With one-shot HSE06 on r2SCAN+rVV10 orbitals and geometries, we obtain for a vacuum-separated HfO2 (010) slab containing 5 cation planes and constructed from the antipolar orthorhombic structure (space group Pbca) (orientation given in the axes of a 10.0 × 5.2 × 5.0 Å cell, both faces clean) (remark: not checked against measurements; it may have no barrier to the lower form; only metastable) a specific surface energy (mean of both faces) of 1.77 J/m^2 and an E − E(bulk monoclinic P21/c) of 611.2 meV per cation. With r2SCAN+rVV10, we obtain for a freestanding (100)-oriented tetragonal Hf0.5Zr0.5O2 (P42/nmc) thin film with a thickness of 8 cation layers (Miller indices referred to a 3.6 × 3.6 × 5.2 Å cell, alternating Hf and Zr planes, 1 HF adsorbed per 37 Å² cell on each surface) (remark: not checked against measurements; it may have no barrier to the lower form; only metastable) a specific surface energy (mean of both faces, relative to the crystal and free HF at 0 K) of 0.64 J/m^2, a formation energy relative to monoclinic P21/c bulk and gas-phase HF at 0 K of 280.1 meV per cation and an E_rel with respect to the lowest minimum located for this film of 2 meV per cation. With LDA on rescaled PBEsol geometries, we obtain for the cobalt(40-41) surface (P6_3/mmc) (unreconstructed stepped surface, (10-10) terraces with closely spaced top two planes, edge termination second lowest in PBEsol energy, with 6-fold coordinated Co as its least coordinated atom) (remark: not checked against measurements) a specific surface energy of 3.23 J/m^2. In experiments on Co (Fm-3m), the mean surface energy is 2.282 J/m² (high temperature, near melting point).